DFT results

CaIr$_2$Si (I4$_1$/amd, #141), V$_\text{Ca}^{×}$ center, 32-site supercell | GAM | density of states N(E) averaged over approximately E$_F$ ± 0.4 eV: 0.495 states/eV per atom
MgScPt$_6$ (P4/mmm, #123) | r2SCAN | density of states N(E) averaged over approximately E$_F$ ± 0.4 eV: 0.693 states/eV per atom
YWC$_2$ (Pnma, #62), S$_\text{C}$ center (next to 2 W), 1/16 substitution | BEEF-vdW | density of states N(E) averaged over approximately E$_F$ ± 0.4 eV: 0.317 states/eV per atom
CaYPd$_4$Ga$_2$ (P$\bar{6}$m2, #187), Y$_\text{Ga}^{×}$ center, 32-site supercell | HSE06 | density of states N(E) averaged over approximately E$_F$ ± 0.4 eV: 0.391 states/eV per atom
HfPdSb (P$\bar{6}$2m, #189) | PBEsol | density of states N(E) averaged over approximately E$_F$ ± 0.4 eV: 0.607 states/eV per atom
Yb$_3$Si$_5$ (P31m, #157) | r2SCAN+SOC | density of states N(E) averaged over approximately E$_F$ ± 0.4 eV: 3.570 states/eV per atom
Y4Ag (I4/mmm), neutral Ag interstitial, 25-atom cell | MS-B86bl | density of states N(E) averaged over approximately E$_F$ ± 0.4 eV: 1.328 states/eV per atom
MgHfPtZn (F$\bar{4}$3m, #216), Al$_\text{Pt}$ center, 12.5% Al doping | r2SCAN+SOC | density of states N(E) averaged over approximately E$_F$ ± 0.4 eV: 0.329 states/eV per atom
MgScMoO$_4$ (Imma, #74), Ta$_\text{Mo}$ center, 25% Ta doping | r2SCAN+D3(BJ)-ATM | density of states N(E) averaged over approximately E$_F$ ± 0.4 eV: 0.352 states/eV per atom
HfZr$_3$CN$_3$ (P4mm, #99), V$_\text{C}^{×}$ center, 32-site supercell | r2SCAN+SOC | density of states N(E) averaged over approximately E$_F$ ± 0.4 eV: 0.299 states/eV per atom
Fe$_2$NiB$_2$ (Immm, #71) | PBEsol | density of states N(E) averaged over approximately E$_F$ ± 0.4 eV: 0.673 states/eV per atom | spin polarization ratio near the Fermi energy: -37.88 % | largest atomic spin magnetic moment: 1.782 μ_B | ΔE$_{mix}$ vs. Immm Fe$_3$B$_2$ and Immm Ni$_3$B$_2$: -39.30 meV atom⁻¹
BaFe2Ga5 (C2/m) | r2SCAN | density of states N(E) averaged over approximately E$_F$ ± 0.4 eV: 0.532 states/eV per atom | spin polarization ratio near the Fermi energy: -43.84 % | largest atomic spin magnetic moment: 2.159 μ_B
Ta$_2$NbCN$_2$ (P3m1, #156), O$_\text{N}$ center (next to 6 Ta), 1/8 substitution | r2SCAN+rVV10 | density of states N(E) averaged over approximately E$_F$ ± 0.4 eV: 0.341 states/eV per atom
IrNiRu$_2$Cu$_2$ (C2/m, #12) | r2SCAN | density of states N(E) averaged over approximately E$_F$ ± 0.4 eV: 0.994 states/eV per atom
Sc$_2$Pd$_5$Au$_5$ (C2/m, #12), V$_\text{Au}^{×}$ center (next to 2 Au, 8 Pd and 2 Sc), 36-site supercell | r2SCAN+SOC | density of states N(E) averaged over approximately E$_F$ ± 0.4 eV: 0.322 states/eV per atom
MgPd$_2$Cu (P4/mmm, #123), C$_\text{i}^{×}$ center, 32-site supercell | BEEF-vdW | density of states N(E) averaged over approximately E$_F$ ± 0.4 eV: 0.280 states/eV per atom
Ti$_3$Ru (P4/mmm, #123), Ta$_\text{Ti}$ center (14-fold site), 1/24 substitution | LDA | density of states N(E) averaged over approximately E$_F$ ± 0.4 eV: 1.168 states/eV per atom
Ta$_2$V$_3$W (R$\bar{3}$m, #166), Vac$_\text{V}^{×}$ center, 24-site supercell | r2SCAN | density of states N(E) averaged over approximately E$_F$ ± 0.4 eV: 0.754 states/eV per atom
SnSb$_3$ (R$\bar{3}$m, #166), Al$_\text{Sb}$ center, 1/24 substitution | HSE06 | density of states N(E) averaged over approximately E$_F$ ± 0.4 eV: 0.284 states/eV per atom
Cr$_5$B$_2$Ge (I4/mcm, #140), Ge$_\text{B}^{×}$ center, 32-site supercell | mBEEF | density of states N(E) averaged over approximately E$_F$ ± 0.4 eV: 0.907 states/eV per atom
L12 PtNi3 (Pm-3m), Cu substituting for Ni, 1 in 24 | r2SCAN+rVV10 | density of states N(E) averaged over approximately E$_F$ ± 0.4 eV: 1.103 states/eV per atom | spin polarization ratio near the Fermi energy: -71.72 % | net spin magnetic moment per cell: 22.45 μ_B | largest atomic spin magnetic moment: 0.946 μ_B
TaNbW$_2$Se$_8$ (P3m1, #156), V$_\text{Se}^{×}$ center (site 1 of 8), 36-site supercell | rVV10 | density of states N(E) averaged over approximately E$_F$ ± 0.4 eV: 0.326 states/eV per atom
Hf$_3$ZrBi$_2$P$_2$ (P3m1, #156) | WC | density of states N(E) averaged over approximately E$_F$ ± 0.4 eV: 0.332 states/eV per atom
Mg$_2$Cd$_2$Hg$_4$TeSe$_7$ (I4mm, #107) | r2SCAN | density of states N(E) averaged over approximately E$_F$ ± 0.4 eV: 0.329 states/eV per atom
PtAgBi2O6 (R3) | HSEsol (remark: doubtful: the average over energy may be far from the value at the Fermi level itself, and can even change the other way) | density of states N(E) averaged over approximately E$_F$ ± 0.4 eV: 0.232 states/eV per atom
PdNiGe (P4/nmm, #129), Al$_\text{Pd}$ center, 1/8 substitution | LDA | density of states N(E) averaged over approximately E$_F$ ± 0.4 eV: 0.388 states/eV per atom
CaCu$_4$As$_2$ (R$\bar{3}$m, #166), Hg$_\text{Cu}$ center (next to 4 As and 6 Cu), 1/16 substitution | r2SCAN+SOC | density of states N(E) averaged over approximately E$_F$ ± 0.4 eV: 0.179 states/eV per atom
β-Nb$_2$C, As$_\text{Nb}$ center, 1/18 substitution | r2SCAN | density of states N(E) averaged over approximately E$_F$ ± 0.4 eV: 0.428 states/eV per atom
AuIn$_8$Bi$_2$ (C2/m, #12) | MVS | density of states N(E) averaged over approximately E$_F$ ± 0.4 eV: 0.387 states/eV per atom
YNi$_3$Zn$_2$ (Cmmm, #65), O$_\text{i}^{×}$ center, 36-site supercell | r2SCAN | density of states N(E) averaged over approximately E$_F$ ± 0.4 eV: 0.588 states/eV per atom
Ca$_5$Ga$_2$Al (Fmmm, #69), He$_\text{i}^{×}$ center, 32-site supercell | r2SCAN+SOC | density of states N(E) averaged over approximately E$_F$ ± 0.4 eV: 0.697 states/eV per atom
HfW$_2$ (P6$_3$/mmc, #194) | HSE06 | density of states N(E) averaged over approximately E$_F$ ± 0.4 eV: 0.354 states/eV per atom